First-principles data

tetragonal Br₆Rb₂Te (I4/m, #87), p-type carriers; r²SCAN with spin–orbit coupling; maximum PF/τ at 300 K: 17 ×10¹⁰ W/(m K² s); maximum PF/τ at 600 K: 24 ×10¹⁰ W/(m K² s); maximum PF/τ at 900 K: 24 ×10¹⁰ W/(m K² s)